Calculated properties

Formula & Symmetry & Case & Functional & Result \\
\hline
ordered CdSe0.5Te0.5 & P3m1 & (11-20) facet, 4.4 Å thick film & PET-OMat-S (machine-learned potential) & surface energy γ 0.15 J m-2 \\
TaWSi4 & Cmmm & neutral antisite Ta on the W sublattice (Ta_W), 36-atom supercell & r2SCAN+SOC & DOS near E_F (about ±0.4 eV) 0.225 states/eV per atom \\